## amorphous InGaZnO4 with a low mass density of 5.24 g cm⁻³, In atom (neighbours O at 2.08, 2.14, 2.26 and 2.31 Å; nearest metal Zn at 3.21 Å; 1.8 Å from the defect) with the most spin in its sphere at an O vacancy (charge +1; the missing O was bonded to 1 In, 1 Ga and 1 Zn; nearest metals In at 1.8 Å, Zn at 2.1 Å, Ga at 2.8 Å, In at 3.0 Å and Ga at 3.3 Å)
HSE06 on r²SCAN geometries results
remark: a learned potential made the glass; this form is never the stable one in HSE06
s-orbital spin population in the atom's PAW sphere: 0.185 electrons
p component of the local spin magnetization in the PAW sphere: 0.087 electrons
local d spin magnetization in the PAW sphere: 0.005 electrons

## non-crystalline In–Ga–Zn oxide with [In]:[Ga]:[Zn] = 1:3:2, O atom (neighbours Ga at 1.97 Å (which has 5 O), Ga at 2.01 Å (4 O), Zn at 2.03 Å (5 O), In at 2.14 Å (6 O); 2.66 Å from the defect) at an O vacancy (charge +1; the missing O was bonded to 1 In and 2 Ga; nearest metals Ga at 1.8 Å, Ga at 1.8 Å, In at 2.5 Å, Ga at 3.0 Å and Zn at 3.2 Å)
DFT-r2SCAN results
remark: a learned potential made the glass; this form is never the stable one in HSE06
s-orbital spin population in the atom's PAW sphere: 0.004 electrons
p component of the local spin magnetization in the PAW sphere: 0.049 electrons

## amorphous In-Ga-Zn oxide (In:Ga:Zn = 1:4:1), In atom (neighbours O at 2.00, 2.03, 2.08, 2.36 and 2.45 Å; nearest metal Ga at 3.01 Å; 4.17 Å from the defect) at interstitial H (charge 0; as H on metal; nearest metals Zn at 1.7 Å, Zn at 1.8 Å, Ga at 2.9 Å, Ga at 3.0 Å and In at 3.1 Å)
LAK on r²SCAN geometries results
remark: a learned potential made the glass; the structure isn't a minimum in HSE06; this form is never the stable one in HSE06
s-orbital spin population in the atom's PAW sphere: -0.001 electrons
p component of the local spin magnetization in the PAW sphere: -0.001 electrons
local d spin magnetization in the PAW sphere: 0.001 electrons

## amorphous Ga-Zn oxide (Ga:Zn = 1:2), O atom (neighbours Zn at 1.92 Å (which has 4 O), Zn at 1.97 Å (4 O), Zn at 1.97 Å (4 O); 2.54 Å from the defect) at interstitial H (charge 0; as H on metal; nearest metals Zn at 1.8 Å, Zn at 1.8 Å, Zn at 2.0 Å, Zn at 2.6 Å and Ga at 2.8 Å)
HSE06 on r²SCAN geometries results
remark: a learned potential made the glass; the structure isn't a minimum in HSE06; this form is never the stable one in HSE06
s-orbital spin population in the atom's PAW sphere: 0.004 electrons
p component of the local spin magnetization in the PAW sphere: 0.161 electrons

## a-Ga-Zn-O (cation ratio Ga:Zn = 1:1), Zn atom (neighbours O at 1.87, 1.96, 2.01 and 2.07 Å; nearest metal Ga at 2.76 Å; 3.25 Å from the defect) at interstitial H (charge 0; as H on metal; nearest metals Zn at 1.8 Å, Zn at 1.9 Å, Zn at 3.0 Å, Ga at 3.2 Å and Zn at 3.3 Å)
LAK on r²SCAN geometries results
remark: a learned potential made the glass; the structure isn't a minimum in HSE06; this form is never the stable one in HSE06
s-orbital spin population in the atom's PAW sphere: -0.001 electrons
p component of the local spin magnetization in the PAW sphere: -0.001 electrons
local d spin magnetization in the PAW sphere: 0.006 electrons

## a-Ga-Zn-O (cation ratio Ga:Zn = 5:1), O atom (neighbours Ga at 1.84 Å (which has 4 O), Ga at 1.85 Å (4 O), Ga at 1.93 Å (3 O); 3.67 Å from the defect) at an O vacancy (charge +1; the missing O was bonded to 3 Ga; nearest metals Ga at 1.8 Å, Ga at 2.1 Å, Ga at 2.6 Å, Ga at 3.1 Å and Ga at 3.1 Å)
HSE06 on r²SCAN geometries results
remark: a learned potential made the glass; this form is never the stable one in HSE06
s-orbital spin population in the atom's PAW sphere: 0.007 electrons
p component of the local spin magnetization in the PAW sphere: 0.037 electrons

## glassy Ga2O3, H atom (neighbours Ga at 1.61 Å (which has 4 O), Ga at 1.76 Å (3 O); nearest O at 2.55 and 2.56 Å) at an O vacancy holding one H (charge 0; as H on metal; the missing O was bonded to 3 Ga; nearest metals Ga at 1.7 Å, Ga at 1.8 Å, Ga at 2.1 Å, Ga at 3.4 Å and Ga at 3.4 Å)
LAK on r²SCAN geometries results
remark: a learned potential made the glass; this form is never the stable one in HSE06
s-orbital spin population in the atom's PAW sphere: 0.029 electrons